{"compound": "NiAl2", "space_group": "I4/mmm", "method": "DFT (r2SCAN)", "D(E) averaged from about 0.4 eV below to about 0.4 eV above E_F [states/eV per atom]": 0.370}
{"compound": "Y2Pd3CuGa4", "space_group": "P-4m2", "method": "BEEF-vdW", "D(E) averaged from about 0.4 eV below to about 0.4 eV above E_F [states/eV per atom]": 0.569}
{"compound": "Ti2VSe6", "space_group": "C2/m", "method": "PBEsol+DMFT", "largest long-lived d-shell local moment in the paramagnetic state [μ_B]": 1.077, "largest instantaneous d-shell magnetic moment [μ_B]": 2.028, "quasi-particle mass in units of the bare band mass": 1.779}
{"compound": "Ir7Ga", "space_group": "Fm-3m", "method": "DFT (PBEsol)", "D(E) averaged from about 0.4 eV below to about 0.4 eV above E_F [states/eV per atom]": 0.824, "G_H [GPa]": 191.0, "Young's modulus (Voigt–Reuss–Hill average) [GPa]": 484.9, "C11 [GPa]": 540.2, "C12 [GPa]": 255.2, "C44 [GPa]": 232.4}
{"compound": "TaCo2Al", "space_group": "Fm-3m", "system": "W substituting for Ta, 1 in 8", "method": "hybrid DFT (HSE06)", "D(E) averaged from about 0.4 eV below to about 0.4 eV above E_F [states/eV per atom]": 0.153, "spin polarisation near the Fermi level [%]": 64.45, "total spin magnetic moment of the cell [μ_B]": 17, "maximum site-projected spin moment [μ_B]": 1.423}
{"compound": "gamma-PbGe4O9", "system": "neutral vacant Ge site (site 1 of 3), 28-atom supercell", "method": "r²SCAN+rVV10", "total spin magnetic moment of the cell [μ_B]": 0.074, "maximum site-projected spin moment [μ_B]": 0.310}
{"compound": "Mo3S2Se4", "system": "sheet", "method": "r²SCAN+D3(BJ)-ATM", "remark": "doubtful", "electron affinity (EA) [eV]": 3.88}
{"compound": "TaRuRhNi", "space_group": "Pmmm", "system": "Ag substituting for Ru, 1 in 8", "method": "DFT (PBEsol)", "D(E) averaged from about 0.4 eV below to about 0.4 eV above E_F [states/eV per atom]": 0.758}
{"compound": "La6PdIn2", "space_group": "P-62m", "method": "DFT (PBEsol)", "average volume per atom [A^3/atom]": 29.8}
{"compound": "AgBiF4", "space_group": "P4/mmm", "system": "(101) surface, 13.0 Å film", "method": "hybrid DFT (HSE06)", "electron affinity (EA) [eV]": 3.60}
{"compound": "BaSrAgB2S6", "space_group": "Cm", "method": "WC", "ΔE_f [eV per atom]": -1.02}
{"compound": "MgIrO4", "space_group": "P21/c", "system": "neutral O interstitial, 24-atom cell", "method": "DFT (r2SCAN)", "D(E) averaged from about 0.4 eV below to about 0.4 eV above E_F [states/eV per atom]": 0.604}
{"compound": "La2Pd3Zn6", "space_group": "P-62m", "method": "DFT (PBEsol)", "lowest q = 0 optical phonon frequency ν_opt (minus sign if imaginary) [cm-1]": 65.12}
{"compound": "LaFeCoB2(1 0 0) surface", "space_group": "I-4m2", "system": "7.3 Å thick film", "method": "hybrid DFT (HSE06)", "work function φ [eV]": 3.70}
{"compound": "Zr2TiVC4", "space_group": "R3m", "method": "r²SCAN+rVV10", "D(E) averaged from about 0.4 eV below to about 0.4 eV above E_F [states/eV per atom]": 0.268}
{"compound": "WAlO4", "space_group": "C2/m", "method": "DD-r²SCANH", "computed max. energy gap near E_F [eV]": 2.851, "computed HOMO-LUMO gap [eV]": 2.851}
{"compound": "Mg2CdZn2Te5(1 0 0) surface", "space_group": "I-4m2", "system": "8.9 Å thick film", "method": "TM", "ionization potential (IP) [eV]": 5.45}
{"compound": "Cs2BaZnCdS4", "space_group": "Cm", "method": "B1WC", "computed VBM–CBM gap [eV]": 3.00}
{"compound": "BaSc2HfO6", "space_group": "Pmc21", "system": "neutral vacant Sc site, 40-atom supercell", "method": "HSE12", "computed max. energy gap near E_F [eV]": 2.601, "computed HOMO-LUMO gap [eV]": 2.056, "total spin magnetic moment of the cell [μ_B]": 3, "maximum site-projected spin moment [μ_B]": 0.706}
{"compound": "Nb3Ir4Zn", "space_group": "P4/mmm", "system": "substitutional Ru impurity at the Ir site (next to 4 Ir and 8 Nb), 1-in-16 replacement", "method": "DFT (r2SCAN)", "D(E) averaged from about 0.4 eV below to about 0.4 eV above E_F [states/eV per atom]": 0.763}
{"compound": "MgHfN2", "space_group": "R-3m", "system": "(10-10) surface, 3.7 Å film", "method": "DFT (PBEsol)", "surface energy γ [J/m²]": 2.22}
{"compound": "SrMg5S6", "space_group": "C2/m", "method": "SCAN+rVV10", "electron effective mass m* [mₑ]": 0.47}
{"compound": "CoPt2Ni(1 0 0) surface", "space_group": "I4/mmm", "system": "3.8 Å thick film", "method": "hybrid DFT (HSE06)", "computed VBM–CBM gap [eV]": 0.00}
{"compound": "SrRu2O6", "space_group": "P-31m", "system": "substitutional Si impurity at the O site, Si doping level: 5.56%", "method": "GAM", "computed HOMO-LUMO gap [eV]": 0.000}
{"compound": "CuS2(11-20) surface", "space_group": "R-3m", "system": "12.7 Å thick film", "method": "DFT (r2SCAN)", "mean NN distance [Å]": 2.141, "extent of the slab's atomic coordinates along the surface normal [Å]": 10.99, "min. internuclear distance [Å]": 2.019}
{"compound": "Ti3Fe2Pd", "system": "(110) film, about 8 Å thick (on the ordered crystal's own axes), with Ru for the outermost Fe", "method": "MGGAC", "work function φ [eV]": 4.67}
{"compound": "PtPdNi2(11-20) surface", "space_group": "R-3m", "system": "8.0 Å thick film", "method": "DFT (r2SCAN)", "D(E) averaged from about 0.2 eV below to about 0.2 eV above E_F [states/eV per atom]": 0.715, "spin polarisation near the Fermi level [%]": -54.54, "maximum site-projected spin moment [μ_B]": 1.184}
{"compound": "ordered GeS0.5Te0.5(1 1 0) surface", "space_group": "P21/m", "system": "16.4 Å thick film", "method": "DFT (r2SCAN)", "electron affinity (EA) [eV]": 4.23}
{"compound": "Cd7S6Se", "space_group": "P1", "system": "substitutional In impurity at the Cd site (site 4 of 7), 1-in-14 replacement", "method": "N12", "substitution energy E_sub [eV]": 0.87}
{"compound": "ScPt2Si2", "space_group": "P4/nmm", "system": "substitutional Ta impurity at the Sc site, 1-in-8 replacement", "method": "PET-OMat-S (machine-learned potential)", "substitution energy E_sub [eV]": 2.40}
{"compound": "La3SeO3", "space_group": "R-3", "system": "neutral O vacancy, 28-atom cell, from the pure elements", "method": "DFT (PBEsol)", "defect formation enthalpy ΔH_f [eV]": 6.21}
{"compound": "Zr2VCN2", "space_group": "P3m1", "system": "Mn substituting for V, 1 in 4", "method": "DFT (PBEsol)", "cell length a [Å]": 3.180, "lattice parameter c [Å]": 7.493, "mean dopant-site bond length (CN = 6) [Å]": 2.145, "change in cell volume per atom [%]": 0.444}